Calculated properties

At the PBEsol level, tetragonal Zr₂Ge (P4/nmm, #129) shows a lowest zone-center optical phonon frequency (negative if imaginary) of 107.6 cm-1. According to PET-OMat-S (machine-learned potential), Zr2FeIn (P4/mmm) has a lowest zone-center optical phonon frequency (negative if imaginary) of 91.47 cm-1. At the PET-OMat-S+D3(BJ) (machine-learned potential) level, orthorhombic chlorine (Cmce, #64) (at 6 GPa) shows a lowest zone-center optical phonon frequency (negative if imaginary) of 65.49 cm-1. At the LDA level, tetragonal MnRu₂In₃ (P4/mmm, #123) shows a lowest zone-center optical phonon frequency (negative if imaginary) of 88.12 cm-1. According to LDA, tetragonal CuGa₂Te₄ (I-42m, #121) (started as Fmm2) has a lowest zone-center optical phonon frequency (negative if imaginary) of 58.09 cm-1. At the PET-OMat-S (machine-learned potential) level, Fe7Co5PdNi (P4mm) shows a lowest zone-center optical phonon frequency (negative if imaginary) of 52.81 cm-1. At the MACE-MPA-0 (machine-learned potential) level, tetragonal MgHf₄N₅ (I4/m, #87) shows a lowest zone-center optical phonon frequency (negative if imaginary) of 88.58 cm-1. According to rev-vdW-DF2, rhombohedral HgCdSTe (R3m, #160) (-1% biaxial strain in the (0001) plane) has a lowest zone-center optical phonon frequency (negative if imaginary) of 15.30 cm-1. At the EAM (force field) level, monoclinic Fe₄Pt₃Ni (C2/m, #12) shows a lowest zone-center optical phonon frequency (negative if imaginary) of 70.26 cm-1. At the PBEsol level, orthorhombic V₅AuC₂ (Immm, #71) shows a lowest zone-center optical phonon frequency (negative if imaginary) of 122.1 cm-1. At the PET-OMat-S (machine-learned potential) level, hexagonal UFeSn (P-62m, #189) shows a lowest zone-center optical phonon frequency (negative if imaginary) of 46.50 cm-1. According to PET-OMat-S (machine-learned potential), Co5GaAs (P4/mmm) has a lowest zone-center optical phonon frequency (negative if imaginary) of 104.2 cm-1. According to PET-OMAD-S (machine-learned potential), trigonal Sn₆Se₅Te (P-3m1, #164) has a lowest zone-center optical phonon frequency (negative if imaginary) of 22.41 cm-1. At the PET-OMat-S (machine-learned potential) level, rhombohedral Be₂Hg₃Se₂Te₃ (R3m, #160) shows a lowest zone-center optical phonon frequency (negative if imaginary) of 18.59 cm-1. According to PBEsol, rhombohedral GaBPAs (R3m, #160) (+2.4% biaxial strain in the (0001) plane, other dimensions held) has a lowest zone-center optical phonon frequency (negative if imaginary) of 98.73 cm-1. At the r²SCAN+D3(BJ)-ATM level, Cs2KHS2O8 (C2/m) shows a lowest zone-center optical phonon frequency (negative if imaginary) of -544.8 cm-1, an average ε_∞ of 2.382 and a zero-frequency electronic refractive index (directional average) of 1.543.